Simulation summary

When monoclinic BaAs3 (P21/c, no. 14) (keeping the BaP3 lattice) is calculated with HSE06, the average electron effective mass is 0.54 mₑ.
We ran PBEsol on Pb4CdS4Se (R3m) and found that its average electron effective mass is 0.14 mₑ.
When triclinic C6H8Tl2O4 (P-1, no. 2) is calculated with TM, the average electron effective mass is 0.84 mₑ.
When tetragonal MnO2 (manganese(IV) oxide) (I4/m, no. 87) is calculated with optPBE-vdW (remark: not the ground state; doubtful), the average electron effective mass is 2.64 mₑ.
We ran rVV10 on C7H8N2O2 (Cc) (remark: doubtful) and found that its average electron effective mass is 2.50 mₑ.
In the lab, SiO2 (amorphous) shows an electron mass of 0.5 m_e (film, tunnelling effective mass, thermally grown thin oxide, Fowler-Nordheim tunnelling). We ran r2SCAN on β-cristobalite SiO2 (I-42d) (+1.2% biaxial strain in the (100) plane) and found that its average electron effective mass is 0.56 mₑ.
We ran PBEsol+U on cubic spinel zinc gallium oxide (-0.8% axial strain in the [001] direction) and found that its average electron effective mass is 0.24 mₑ.
When rhombohedral PbCaLi2Cl6 (R3, no. 146) is calculated with r2SCAN-L, the average electron effective mass is 1.21 mₑ.
We ran PBEsol on triclinic CdZn5S2Se4 (P1, no. 1) and found that its average electron effective mass is 0.11 mₑ.
We ran LDA on monoclinic C8H18N2Te4 (C2/m, no. 12) (under 1 GPa) and found that its average electron effective mass is 1.43 mₑ.
When tetragonal SnAl4GeTe2 (I-4, no. 82) (-2.4% axial strain in the [110] direction) is calculated with r2SCAN (remark: doubtful), the average electron effective mass is 0.23 mₑ.
When monoclinic Y2WO6 (yttrium oxytungstate) (C2/m, no. 12) is calculated with r2SCAN (remark: doubtful), the average electron effective mass is 1.41 mₑ.
When Ba4Au2SbP (P2/m) is calculated with TASK (remark: doubtful), the average electron effective mass is 0.36 mₑ.
We ran PBEsol on orthorhombic HgCd2PbSe4 (Aem2, no. 39) and found that its average electron effective mass is 0.29 mₑ.
We ran r2SCAN on orthorhombic NiCaF5 (Immm, no. 71) (remark: doubtful) and found that its average electron effective mass is 2.11 mₑ.
When orthorhombic Sc2Se2Te (Immm, no. 71) ((001) biaxial strain, ε = +1%) is calculated with LDA (remark: doubtful), the average electron effective mass is 0.39 mₑ.